α-cristobalite SiO<sub>2</sub>(101) surface with 4.9 single silanol groups/nm², reaction O-AlBr2* + H2O → O-AlBr(OH)* + HBr (co-reactant's ligand exchange; following O-H* + AlBr3 → O-AlBr2* + HBr; the grafted Al is bonded to one O and one OH of the surface), computational cell spanning 1.63 nm^2 by RPBE//r2SCAN+rVV10 (remark: not checked against measurements; includes a rearrangement of the surface) -> reactant adsorption energy (negative if bound) -0.80 eV